Simulation summary

compound	case	method	remark	¹¹⁵In C_Q [MHz]	EFG tensor asymmetry
amorphous InGaZnO4 quenched at 3 K/ps	In atom (bonded to 6 O; 3.70 Å from the defect) at an O vacancy (charge +2; the missing O was bonded to 2 Ga and 1 Zn; nearest metals Ga at 1.9 Å, Ga at 2.0 Å, Zn at 2.7 Å, Zn at 2.8 Å and Zn at 3.2 Å)	r2SCAN	such values missed their lab check, which had only other elements; a learned potential made the glass	178	0.57